{"formula": "Ta5Rh", "sg": "P4/mmm", "xc": "WC", "enthalpy of formation [eV per atom]": -0.19}
{"formula": "Re2CoZn", "sg": "P4mm", "case": "constrained to the Mn2CoZn lattice", "xc": "hybrid DFT (HSE06)", "remark": "without LO-TO splitting", "ω_max(Γ) [1/cm]": 203}
{"formula": "Ta2N", "sg": "P-31m", "xc": "DFT-LDA", "density of electronic states g(E) within roughly 0.2 eV on either side of the Fermi level [states/eV per atom]": 0.332}
{"formula": "Ca2CoO3", "sg": "P-3m1", "case": "constrained to the Ca2MnO3 lattice", "xc": "DFT (PBEsol)", "density of electronic states g(E) within roughly 0.2 eV on either side of the Fermi level [states/eV per atom]": 0.768, "spin polarization P close to the Fermi level [%]": -100, "largest local magnetic moment (spin contribution) [Bohr magnetons]": 2.557}
{"formula": "CaHOF", "sg": "R3m", "case": "(0001) biaxial strain, ε = +0.8%", "xc": "WC", "atomic volume [Å3/atom]": 13.5}
{"formula": "Na2SiTeO6", "sg": "R3", "xc": "DFT (r2SCAN)", "static k value": 7.3}
{"formula": "YAgAs", "sg": "P6_3/mmc", "xc": "DFT (PBEsol)", "bulk elastic modulus [GPa]": 87}
{"formula": "Mn3PdPt2Ni6", "sg": "C2/m", "xc": "DFT (r2SCAN)", "net magnetization [μ_B/atom]": 1.37}
{"formula": "TaNb2C2", "sg": "Immm", "xc": "DFT-LDA", "enthalpy of formation [eV per atom]": -0.63}
{"formula": "Ca3Fe2CuO6", "sg": "C2/m", "xc": "DFT (PBEsol)", "ΔH_mix relative to CaCuO2 (P4/mmm) and CaFeO2 (P4/mmm) [meV/atom]": -6.252, "isotropic Poisson ratio (VRH)": 0.279, "longitudinal sound speed in the polycrystalline material [km/s]": 6.438, "polycrystalline transverse sound velocity [km/s]": 3.567, "elastic-constant Debye temperature TD [K]": 525.7}
{"formula": "Au4AgSn3", "sg": "Pmm2", "xc": "DFT (r2SCAN)", "atomic volume [Å3/atom]": 22.2}
{"formula": "ilmenite-type ZnSnO3", "sg": "R-3", "xc": "SevenNet-0 (machine-learned potential)", "lowest q = 0 optical phonon frequency ν_opt (minus sign if imaginary) [1/cm]": 101.4}
{"formula": "CoCuAl", "sg": "I4mm", "case": "uniaxial strain ε = -3.6% along [110]", "xc": "DFT (PBEsol)", "lowest q = 0 optical phonon frequency ν_opt (minus sign if imaginary) [1/cm]": 199.4}
{"formula": "CsCdYF6", "sg": "P312", "xc": "DFT (r2SCAN)", "atomic volume [Å3/atom]": 21.9}
{"formula": "Li2InGaO4", "sg": "I-4", "case": "6 GPa", "xc": "DFT (PBEsol)", "remark": "without LO-TO splitting", "ω_max(Γ) [1/cm]": 663}
{"formula": "AuGaI4", "sg": "I-4", "case": "constrained to the AgGaI4 lattice", "xc": "GW (G0W0 from r2SCAN)", "calculated direct band gap [eV]": 3.463}